Simulation summary

Compound; Symmetry; Functional; Result
Ga4PdNiCo4Ir2Mn4; I-42m, #121; MS1; "average DOS within approximately ±0.4 eV of the Fermi level 0.447 states/eV per atom; spin polarisation near the Fermi level 39.85 %; maximum local spin moment 3.367 μB"
MnLa2MgO6; R-3, #148; r2SCAN+rVV10; total magnetic moment per atom 0.30 μB/atom